Calculated properties

Pb2TeS [R-3m], +3% biaxial strain in the (0001) plane / PBE / lowest zone-center optical phonon frequency (negative if imaginary) -49.24 cm-1
HfWO4 [I-4m2] / PET-OMat-S (machine-learned potential) (remark: doubtful: it relaxed to a cell whose proportions differ from the given one's by over 8%) / lowest zone-center optical phonon frequency (negative if imaginary) 105.0 cm-1
AlBPSb [R3m] / PBEsol+D3(BJ) / lowest zone-center optical phonon frequency (negative if imaginary) 93.11 cm-1
Hg₃S₂Te [I4̄m2] / PBE / lowest zone-center optical phonon frequency (negative if imaginary) 16.20 cm-1
ordered Hg₀.₂₅Cd₀.₇₅S₀.₅Se₀.₅ [P3m1] / r²SCAN / lowest zone-center optical phonon frequency (negative if imaginary) 22.81 cm-1
ordered Sc₀.₅Al₀.₅N [P3m1], -1.2% strain applied along the [112̄0] axis / PBEsol / lowest zone-center optical phonon frequency (negative if imaginary) 201.1 cm-1 / mean electronic dielectric constant ε∞ 5.928 / directionally averaged long-wavelength refractive index 2.435
ordered Ge₀.₂₅Si₀.₇₅ [R3m], ε_biax = -1.2% in the (0001) plane / MACE-MPA-0 (machine-learned potential) / lowest zone-center optical phonon frequency (negative if imaginary) 102.5 cm-1
wurtzite magnesium telluride [P6₃mc] / PBE / lowest zone-center optical phonon frequency (negative if imaginary) 39.68 cm-1 / mean electronic dielectric constant ε∞ 5.496
2H graphite (carbon), +2.25% shear, axes [11̄00] and [112̄0] / vdW-DF-cx / lowest zone-center optical phonon frequency (negative if imaginary) 55.44 cm-1
ordered Ge₀.₂Si₀.₈C [Cm] / PET-OMat-S (machine-learned potential) / lowest zone-center optical phonon frequency (negative if imaginary) 150.9 cm-1
Ni₅AuSn₂ [Amm2] / PET-OMat-S (machine-learned potential) / lowest zone-center optical phonon frequency (negative if imaginary) 63.19 cm-1
Ba₂Mn₂As₂O [P6₃/mmc] / PET-OMat-S (machine-learned potential) (remark: not the ground state) / lowest zone-center optical phonon frequency (negative if imaginary) 38.48 cm-1
BaTiO3 [Amm2], -1.5% biaxial strain in the (010) plane / PBE / lowest zone-center optical phonon frequency (negative if imaginary) 149.7 cm-1 / mean electronic dielectric constant ε∞ 5.674 / directionally averaged long-wavelength refractive index 2.382; vs lab value: unstrained BaTiO3 (P4mm): electronic permittivity 5.8 (from n squared); unstrained BaTiO3 (orthorhombic, Amm2): refractive index 2.395 (at 589 nm, least principal value)
Cs₂Ag₂TiS₄ [P4₂/mcm] / PBEsol / lowest zone-center optical phonon frequency (negative if imaginary) 30.18 cm-1 / mean electronic dielectric constant ε∞ 5.160 / directionally averaged long-wavelength refractive index 2.272
TaVN₂ [Cm] / MACE-MPA-0 (machine-learned potential) (remark: doubtful: it relaxed to a cell whose proportions differ from the given one's by over 8%) / lowest zone-center optical phonon frequency (negative if imaginary) 43.88 cm-1
LiAuF6 [R-3], +1.6% biaxial strain in the (0001) plane / SevenNet-0 (machine-learned potential) / lowest zone-center optical phonon frequency (negative if imaginary) 83.84 cm-1
HfTiVN₃ [I4mm] / MACE-MPA-0 (machine-learned potential) / lowest zone-center optical phonon frequency (negative if imaginary) 118.0 cm-1
tellurium-I, -1.5% biaxial strain in (101̄0), no Poisson relaxation / PBE+D3(BJ) / lowest zone-center optical phonon frequency (negative if imaginary) 81.91 cm-1
Zn2SSe [P3m1], at 3 GPa / PBE / lowest zone-center optical phonon frequency (negative if imaginary) 43.84 cm-1
GeSi₂ [P3̄m1], ε_biax = +3.6% in the (0001) plane / Tersoff (force field) / lowest zone-center optical phonon frequency (negative if imaginary) 104.8 cm-1
MgRu2 [Fd-3m] / PBEsol / lowest zone-center optical phonon frequency (negative if imaginary) -93.28 cm-1
TaSbO₅ [I4mm] / PBEsol / lowest zone-center optical phonon frequency (negative if imaginary) -149.7 cm-1 / mean electronic dielectric constant ε∞ 3.559
Sn₂CO₂, freestanding sheet, biaxial in-plane strain ε = +3% / r²SCAN / lowest zone-center optical phonon frequency (negative if imaginary) 118.1 cm-1
indium(III) nitride, -1.5% strain applied along the [0001] axis / PET-OMat-S (machine-learned potential) / lowest zone-center optical phonon frequency (negative if imaginary) 89.86 cm-1
cubic strontium titanium oxide [Pm3̄m], -1.5% strain applied along the [001] axis / AM05 / lowest zone-center optical phonon frequency (negative if imaginary) -115.4 cm-1
In₂GaPAs₂ [P3m1] / PBEsol / lowest zone-center optical phonon frequency (negative if imaginary) 38.47 cm-1
IrAgCuIn [Pmmm] / SevenNet-0 (machine-learned potential) / lowest zone-center optical phonon frequency (negative if imaginary) 81.02 cm-1
Al4P3As [Amm2], on the lattice of Ga4P3As / PBE / lowest zone-center optical phonon frequency (negative if imaginary) 86.82 cm-1 / mean electronic dielectric constant ε∞ 8.437 / directionally averaged long-wavelength refractive index 2.905
MgCu₄O₅ [R3m] / MACE-MPA-0 (machine-learned potential) / lowest zone-center optical phonon frequency (negative if imaginary) 36.16 cm-1
Na2LiF3 [P-3m1] / PBE (remark: doubtful) / lowest zone-center optical phonon frequency (negative if imaginary) 123.1 cm-1
zinc-blende cadmium(II) oxide, +1.5% biaxial strain in (001), no Poisson relaxation / PET-OMat-S (machine-learned potential) / lowest zone-center optical phonon frequency (negative if imaginary) 290.9 cm-1
NbSTe [P-6m2], on the lattice of TiSTe / rVV10 / lowest zone-center optical phonon frequency (negative if imaginary) 21.23 cm-1